Calculated properties

Within DFT-r2SCAN, Mg2Zn3O5 in Cm (-1.5% biaxial strain in the (001) plane, other dimensions held) is found to have an E_strained − E_unstrained of 5.498 meV per atom and a half-trace of the in-plane stress tensor (compression negative) of -4.945 GPa.
Within DFT-r2SCAN, Pb2Sn2TeSSe2 in P4/mmm (+1.5% biaxial strain in the (100) plane) is found to have an E_strained − E_unstrained of 3.271 meV per atom and a half-trace of the in-plane stress tensor (compression negative) of 1.117 GPa.
GaAlP2 in P3m1 (+1.6% uniaxial strain along [0001], other dimensions held) was studied in GFN1-xTB (tight binding), where its E_strained − E_unstrained equals 2.457 meV per atom and its axial stress under uniaxial loading (tensile positive) equals 2.218 GPa.
Al2PAs in R3m (+1% uniaxial strain along [0001], other dimensions held) was studied in GFN1-xTB (tight binding), where its E_strained − E_unstrained equals 0.845 meV per atom and its axial stress under uniaxial loading (tensile positive) equals 1.246 GPa.
In4GaAlP6 in Cm (+3% uniaxial strain along [100]) was studied in PET-MAD-S 1.6 (machine-learned potential), where its E_strained − E_unstrained equals 4.738 meV per atom and its axial stress under uniaxial loading (tensile positive) equals 2.187 GPa.
cubic SrTiO3 in Pm-3m (+1.6% biaxial strain in the (001) plane) was studied in PET-OMat-S (machine-learned potential), where its E_strained − E_unstrained equals 6.430 meV per atom and its half-trace of the in-plane stress tensor (compression negative) equals 5.085 GPa.
SnSi3Ge4 in I-42m (+3.6% shear strain between [001] and [110]) was studied in GFN1-xTB (tight binding), where its E_strained − E_unstrained equals 4.095 meV per atom and its τ_shear equals 1.510 GPa.
Within PET-OMAD-S (machine-learned potential), KCu4As2 in R-3m (+1.5% biaxial strain in the (0001) plane) is found to have an E_strained − E_unstrained of 4.494 meV per atom and a half-trace of the in-plane stress tensor (compression negative) of 2.663 GPa.
chalcopyrite CuAlS2 (+2% uniaxial strain along [001], other dimensions held) was studied in DFT-PBE, where its E_strained − E_unstrained equals 2.428 meV per atom and its axial stress under uniaxial loading (tensile positive) equals 2.180 GPa.
Within r²SCAN+D3(BJ), Na4BrCl3 in Pm-3m (+4.5% biaxial strain in the (001) plane, other dimensions held) is found to have an E_strained − E_unstrained of 21.74 meV per atom and a half-trace of the in-plane stress tensor (compression negative) of 2.683 GPa.
Within DFT (LDA), BaSrAu10 in P6/mmm (+1.6% uniaxial strain along [0001]) (remark: doubtful: it includes the strain energy of another functional's geometry) is found to have an E_strained − E_unstrained of 4.668 meV per atom.
Within LAK, Co6ZrSiGe5 in P6mm (+3% biaxial strain in the (0001) plane) is found to have an E_strained − E_unstrained of 22.09 meV per atom and a half-trace of the in-plane stress tensor (compression negative) of 8.239 GPa.
LiNbO3-type NiTiO3 (-2% biaxial strain in the (0001) plane) was studied in PET-OMat-S (machine-learned potential), where its E_strained − E_unstrained equals 8.659 meV per atom and its half-trace of the in-plane stress tensor (compression negative) equals -6.851 GPa.
pyrochlore Dy2Hf2O7 (+1.5% uniaxial strain along [110], other dimensions held) was studied in PET-OMat-S (machine-learned potential), where its E_strained − E_unstrained equals 2.733 meV per atom and its axial stress under uniaxial loading (tensile positive) equals 4.333 GPa.
8H-SiC in P63mc (-1.6% uniaxial strain along [1-100]) was studied in PET-MAD-S 1.6+D3(BJ) (machine-learned potential), where its E_strained − E_unstrained equals 3.428 meV per atom and its axial stress under uniaxial loading (tensile positive) equals -6.852 GPa.
Within PET-MAD-S 1.6+D3(BJ) (machine-learned potential), LiCuZrS3 in Cmcm (+2.25% biaxial strain in the (001) plane) is found to have an E_strained − E_unstrained of 7.386 meV per atom and a half-trace of the in-plane stress tensor (compression negative) of 2.819 GPa.